Simulation summary

Within r²SCAN+rVV10, AlGaSeTe2 monolayer (α-In2Se3 type, Te-Al-Se-Ga-Te bottom to top) (AbBaC-stacked and polar, not strained to the reference, which is the polar form with its tetrahedral metal below) (remark: not checked against measurements; the gap closes away from the polar form, so it's sensitive to the k-mesh; the polar form is unstable) is found to have a total energy referenced to the polar state of 9.48 meV per 5-atom cell. 1L In2SeTe2 (α-In2Se3 prototype, bottom→top Se-In-Te-In-Te) (vs. polar structure (tetrahedral metal below), AbCaB phase with octahedral metals and centred middle anion, lattice relaxed separately) was studied in PBEsol (remark: not checked against measurements; rough, as the gap is nearly or fully closed; the gap closes away from the polar form, so it's sensitive to the k-mesh), where its total energy referenced to the polar state equals -30.44 meV per 5-atom cell. an α-In2Se3-type monolayer of Ga2Se2Te (Se-Ga-Te-Ga-Se from the bottom) (in a form with one fourfold metal, as in the polar form, but sheared, on its own relaxed lattice) was studied in r²SCAN+rVV10 (remark: not checked against measurements; rough, as the gap is nearly or fully closed; the gap closes away from the polar form, so it's sensitive to the k-mesh; the polar form is unstable), where its total energy referenced to the polar state equals -10.38 meV per 5-atom cell. an α-In2Se3-type monolayer of Al2S2Se (S-Al-Se-Al-S from the bottom) (in a form with sixfold metals and the middle anion off-centre, on the polar form's lattice) was studied in r²SCAN+rVV10 (remark: not checked against measurements), where its total energy referenced to the polar state equals 47.21 meV per 5-atom cell. Within r2SCAN, AlGaSe2Te monolayer (α-In2Se3 type, Se-Al-Te-Ga-Se bottom to top) (reversed form (fourfold metal above) on the polar form's lattice, polar form being the one with its fourfold metal below) (remark: not checked against measurements; the gap closes away from the polar form, so it's sensitive to the k-mesh; the polar form is unstable) is found to have a total energy referenced to the polar state of -361.20 meV per 5-atom cell.